zinc blende boron nitride, Si_B–C_N complex, charge +1, spin 1/2, about C3v symmetry, nucleus: B with 3 N at 1.56 to 1.58 Å and 1 C at 1.57 Å, 1.57 Å from the atom with the most spin, mean of 3 alike by r2SCAN on HSE06 geometries (remark: probably depends on the cell's size; in a test radical the isotropic part was over 25% off the all-electron value) -> ¹¹B isotropic HFCC -10.7 MHz, ¹¹B anisotropic hyperfine constant b (A∥ = a + 2b) 1.46 MHz